Simulation summary

dithallium telluride (Tl2Te) [C2/c, No. 15] / AM05 / length of lattice vector a 15.825 Å / length of lattice vector b 8.964 Å / length of lattice vector c 31.383 Å / unit cell parameter beta 99.22 deg
scheelite-type strontium molybdate [I41/a, No. 88], r2SCAN-optimized structure / HSE / theoretical Eg 5.24 eV